First-principles data

When tetragonal PtNiSi [P4/nmm] is calculated with rMS-RPBEl, the density of states N(E) averaged over approximately EF ± 0.2 eV is 0.112 states/eV per atom.
We ran LDA on Ti2AuAg [Pmma] and found that its density of states N(E) averaged over approximately EF ± 0.2 eV is 0.586 states/eV per atom.
We ran PBEsol on tetragonal Sr₄Al₅La [P4/mmm] and found that its density of states N(E) averaged over approximately EF ± 0.2 eV is 0.610 states/eV per atom, its Hill shear modulus is 23.06 GPa, its E_VRH is 56.98 GPa, its elastic tensor component C11 is 48.73 GPa, its elastic tensor component C12 is 28.37 GPa and its elastic tensor component C13 is 30.04 GPa.
When cubic PtZn₇ [Fm3̄m] is calculated with vdW-DF3-opt2, the density of states N(E) averaged over approximately EF ± 0.2 eV is 0.239 states/eV per atom.
We ran r2SCAN on orthorhombic Ru₃CoAl₄ [Cmmm] and found that its density of states N(E) averaged over approximately EF ± 0.2 eV is 0.649 states/eV per atom.
We ran r2SCAN on tetragonal Co₂Ag₂Cu₃ [I4mm] (remark: doubtful) and found that its density of states N(E) averaged over approximately EF ± 0.2 eV is 0.500 states/eV per atom and its spin polarization near the Fermi level is -48.01 %.
We ran OFR2 on orthorhombic Y₄BiSb₃ [Cmmm] and found that its density of states N(E) averaged over approximately EF ± 0.2 eV is 0.124 states/eV per atom.
When rhombohedral SbBPAs [R3m] is calculated with HSEsol, the density of states N(E) averaged over approximately EF ± 0.2 eV is 0.190 states/eV per atom and the Fermi-surface average of vF is 15.45 10⁵ m/s.
We ran PBEsol+SOC on orthorhombic V₂Pt₃ [Cmcm] and found that its density of states N(E) averaged over approximately EF ± 0.2 eV is 1.032 states/eV per atom.
We ran PBEsol on tetragonal NdScOS₂ [P4/nmm] and found that its density of states N(E) averaged over approximately EF ± 0.2 eV is 1.247 states/eV per atom, its spin polarization near the Fermi level is 95.15 % and its largest on-site spin moment is 2.732 μB.
We ran r²SCAN+SOC on trigonal Y₃Zn₂Ga [P3̄m1] (+2.4% (0001) biaxial strain) and found that its density of states N(E) averaged over approximately EF ± 0.2 eV is 0.741 states/eV per atom, its E_strain is 12.46 meV/atom and its average in-plane stress (tensile positive) is 3.500 GPa.
We ran r²SCAN-L on Ti4Mn3Fe [P4/mmm] (+2% biaxial strain in the (100) plane) and found that its density of states N(E) averaged over approximately EF ± 0.2 eV is 1.028 states/eV per atom.
We ran r2SCAN on trigonal Ag₂CuIn [P3m1] (at 4 GPa) (remark: doubtful) and found that its density of states N(E) averaged over approximately EF ± 0.2 eV is 0.253 states/eV per atom.
We ran r²SCAN+rVV10 on tetragonal indium bismuthide [P4/nmm] ([110] axis strained by +2%, remaining dimensions unchanged) (remark: doubtful: the k-mesh, or the interpolation on it, may be too coarse) and found that its density of states N(E) averaged over approximately EF ± 0.2 eV is 0.240 states/eV per atom and its Fermi-surface average of vF is 5.878 10⁵ m/s.
When trigonal CaScMn₂Ge₂ [P3̄m1] is calculated with optB86b-vdW+SOC, the density of states N(E) averaged over approximately EF ± 0.2 eV is 0.791 states/eV per atom, the largest on-site spin moment is 3.177 μB and the maximum magnitude of the site-projected orbital moment is 0.041 μB.
When Er2Pt2In [P4/mbm] is calculated with r2SCAN, the density of states N(E) averaged over approximately EF ± 0.2 eV is 1.273 states/eV per atom, the spin polarization near the Fermi level is -61.57 % and the largest on-site spin moment is 2.880 μB.
When Cd4Sb2Te [I4/mmm] is calculated with r²SCAN+D3(BJ)-ATM+SOC, the density of states N(E) averaged over approximately EF ± 0.2 eV is 0.544 states/eV per atom.
We ran r2SCAN on hexagonal Ru₂Ge [P6̄2m] and found that its density of states N(E) averaged over approximately EF ± 0.2 eV is 0.751 states/eV per atom, its Hill shear modulus is 85.91 GPa, its E_VRH is 230.5 GPa, its elastic tensor component C11 is 348.0 GPa, its elastic tensor component C12 is 238.1 GPa and its elastic tensor component C13 is 164.9 GPa.
When LaTiNi2Ge2 [P-3m1] is calculated with LAK, the density of states N(E) averaged over approximately EF ± 0.2 eV is 0.578 states/eV per atom.
We ran HSE12 on hexagonal RhCo₅ [P6̄2m] (remark: doubtful: it relaxed to a cell whose proportions differ from the given one's by over 8%) and found that its density of states N(E) averaged over approximately EF ± 0.2 eV is 0.236 states/eV per atom, its spin polarization near the Fermi level is -2.64 % and its largest on-site spin moment is 2.382 μB.
We ran WC on hexagonal Mg₂CoSn [P6₃/mmc] and found that its density of states N(E) averaged over approximately EF ± 0.2 eV is 0.583 states/eV per atom.
When tetragonal zirconium monosulfide [P4/nmm] (-3% (110) biaxial strain) is calculated with LAK, the density of states N(E) averaged over approximately EF ± 0.2 eV is 0.618 states/eV per atom, the Fermi-surface average of vF is 4.485 10⁵ m/s, the E_strain is 30.11 meV/atom and the average in-plane stress (tensile positive) is -9.368 GPa.
When rhombohedral CoNi₃GeSi₃ [R3] (+1.5% (0001) biaxial strain) is calculated with r2SCAN, the density of states N(E) averaged over approximately EF ± 0.2 eV is 0.312 states/eV per atom, the E_strain is 4.600 meV/atom and the average in-plane stress (tensile positive) is 4.326 GPa.
We ran MS2 on orthorhombic Nb₆Cr₂Sn [Imm2] (+3% biaxial strain parallel to (001), zero out-of-plane strain) and found that its density of states N(E) averaged over approximately EF ± 0.2 eV is 1.046 states/eV per atom.